{"compound": "Zr4SSe7", "system": "sheet, +3% biaxial strain in its plane", "method": "PET-OMat-S (machine-learned potential)", "energy relative to the unstrained cell [meV/atom]": 16.35, "mean in-plane stress, positive in tension [N/m]": 1.994}
{"compound": "CaCdZnO3", "space_group": "P3m1", "system": "-4.5% biaxial strain in the (0001) plane, other dimensions held", "method": "SevenNet-l3i5 (machine-learned potential)", "energy relative to the unstrained cell [meV/atom]": 43.03, "mean in-plane stress, positive in tension [GPa]": -10.61}
{"compound": "WMoO6", "space_group": "Cmm2", "system": "+2% uniaxial strain along [100], other dimensions held", "method": "MACE-MPA-0 (machine-learned potential)", "energy relative to the unstrained cell [meV/atom]": 3.088, "uniaxial stress, positive in tension [GPa]": 3.287}
{"compound": "YLuSi2O7", "space_group": "C2", "system": "-0.8% uniaxial strain along [001]", "method": "PET-MAD-S 1.6 (machine-learned potential)", "energy relative to the unstrained cell [meV/atom]": 0.313, "uniaxial stress, positive in tension [GPa]": -0.977}
{"compound": "Ga4Al2P5As", "space_group": "Cm", "system": "+1% biaxial strain in the (001) plane", "method": "PET-MAD-S 1.6 (machine-learned potential)", "energy relative to the unstrained cell [meV/atom]": 1.776, "mean in-plane stress, positive in tension [GPa]": 1.403}
{"compound": "MnSO4", "space_group": "Cmcm", "system": "+1.5% biaxial strain in the (100) plane, other dimensions held", "method": "PET-OMat-S+D3(BJ) (machine-learned potential)", "energy relative to the unstrained cell [meV/atom]": 2.058, "mean in-plane stress, positive in tension [GPa]": 1.769}
{"compound": "Au3CuSn4", "space_group": "C2/m", "system": "-3% biaxial strain in the (001) plane", "method": "PET-OMAD-S (machine-learned potential)", "energy relative to the unstrained cell [meV/atom]": 12.83, "mean in-plane stress, positive in tension [GPa]": -3.197}
{"compound": "SiO2", "space_group": "P2_12_12_1", "system": "+1.5% biaxial strain in the (100) plane", "method": "PBE", "energy relative to the unstrained cell [meV/atom]": 1.105, "mean in-plane stress, positive in tension [GPa]": 0.860}
{"compound": "Fe2Mn", "space_group": "I4/mmm", "system": "-3% uniaxial strain along [110]", "method": "MEAM (force field)", "energy relative to the unstrained cell [meV/atom]": 1.090, "uniaxial stress, positive in tension [GPa]": -0.734}
{"compound": "BaLaGaO4", "space_group": "I4mm", "system": "+3% uniaxial strain along [001]", "method": "MACE-MPA-0+D3(BJ) (machine-learned potential)", "energy relative to the unstrained cell [meV/atom]": 2.591, "uniaxial stress, positive in tension [GPa]": 0.774}
{"compound": "LiNbO3-type MnTiO3", "system": "+1.5% biaxial strain in the (0001) plane", "method": "rigid-ion Morse (force field)", "energy relative to the unstrained cell [meV/atom]": 5.379, "mean in-plane stress, positive in tension [GPa]": 5.255}
{"compound": "CdMg5Te6", "space_group": "C2", "system": "+2% uniaxial strain along [010]", "method": "PET-MAD-S 1.6 (machine-learned potential)", "energy relative to the unstrained cell [meV/atom]": 2.153, "uniaxial stress, positive in tension [GPa]": 1.220}
{"compound": "LaScTa2O8", "space_group": "Cm", "system": "+2% biaxial strain in the (001) plane", "method": "MACE-MPA-0 (machine-learned potential)", "energy relative to the unstrained cell [meV/atom]": 7.763, "mean in-plane stress, positive in tension [GPa]": 4.390}
{"compound": "NaSr2SiI", "space_group": "P4mm", "system": "+2% uniaxial strain along [001]", "method": "r2SCAN", "energy relative to the unstrained cell [meV/atom]": 0.970, "uniaxial stress, positive in tension [GPa]": 0.465}
{"compound": "CuAu-ordered Ga2PAs", "space_group": "P-4m2", "system": "-3% biaxial strain in the (001) plane", "method": "SevenNet-0 (machine-learned potential)", "energy relative to the unstrained cell [meV/atom]": 11.73, "mean in-plane stress, positive in tension [GPa]": -2.859}
{"compound": "NiTe", "system": "sheet, +3.6% biaxial strain in its plane", "method": "r2SCAN", "remark": "doubtful", "energy relative to the unstrained cell [meV/atom]": 11.55}